Simulation summary

crystal & functional & remark & energy of the defect at the boundary minus that of the same defect in bulk RhAl [eV] \\
\hline
Rh monovacancy diffusion within the plane of the Σ3(112)[1-10] STGB in RhAl (CsCl prototype) & RPBE & not checked against measurements & -0.12 \\